Computed values

Q: What does vdW-DF2 give for tetragonal ZnRh2Nb [P4/mmm]?
A: The formation energy is -0.43 eV per atom.

Task: estimate the DFT-PBEsol result for beta-AlCuO2.
Answer: lowest optical phonon at the zone centre (negative if imaginary) 67.06 cm⁻¹

Task: estimate the DD-r2SCANH result for zinc-blende BeS [F-43m] (+2% biaxial strain in the (111) plane, other dimensions held).
Answer: computed band gap 4.69 eV
In experiments on unstrained BeS (F-43m), the band gap is 5.5 eV.

Task: estimate the DFT-PBEsol result for tetragonal Au2RhLa [I4/mmm].
Answer: bulk modulus 132 GPa